Crystal  Space group  System  Theory  Result
Mg₂HfGeO₆  No. 146  uniaxial [0001] strain of +3.6%, laterally clamped  HSE06  mean distance to the nearest neighbour 1.965 Å; shortest distance from O to its first shell of neighbours 1.871 Å; longest distance from O to its first shell of neighbours 2.253 Å
CdInAsS  R3m  -  SOGGA  volume 26 Å³/atom
Zr₄MoGa  No. 124  -  MACE-MPA-0 (machine-learned potential)  shear modulus (Hill average) 28.38 GPa; Young's modulus (Hill average) 77.89 GPa; elastic constant C11 126.5 GPa; elastic constant C12 93.20 GPa; elastic constant C13 87.09 GPa; elastic constant C33 126.8 GPa
MgPb₂Sn₂Te₅  No. 160  -  r²SCAN  electron effective mass 0.15 m_e
FePt3  R-3m  on the lattice of MoPt3  r²SCAN+rVV10  calculated band gap 0.0 eV
ordered CrSb₀.₂₅P₁.₇₅  No. 1  under 10 GPa pressure  HSE06  calculated band gap 0.0 eV
Sn₂Ge₃O₈  No. 12  lattice parameters set to Zn₂Ge₃O₈ values  HSE06  calculated band gap 2.6 eV
Hf₈SiC₃  No. 166  -  PBEsol  calculated band gap 0.0 eV